Simulation summary

[r2SCAN ΔSCF on r2SCAN+rVV10 geometries] monoclinic HfO2(-111) hydroxylated to 2.3 bridged and 2.3 terminal OH groups/nm², surface Hf atom (bonded to 6 O, and to Br of the adsorbate; 1.5 Å below the adsorbate-free surface's top heavy atom) beside the adsorbed product of the step O-HfBr3* + H2O → O-HfBr2(OH)* + HBr (earlier: HfBr4 binds at O-H and loses Br as HBr), surface coverage 0.76 nm⁻² (remark: its lab check passed, but had no case like this; the product may have lower forms; less sure for a transition metal in a compound): XPS chemical shift of Hf 4f7/2 from the substrate component = 0.51 eV, Hf 4f7/2 initial-state shift vs. the substrate line = 0.50 eV, final-state (screening) contribution to the Hf 4f7/2 binding energy shift from the substrate line = 0.01 eV